DFT results

La2Ni2O5 (Cmmm); r2SCAN+U; atomic volume 12.5 Å³/atom
U2BN (Cmcm); DFT (r2SCAN); atomic volume 14.9 Å³/atom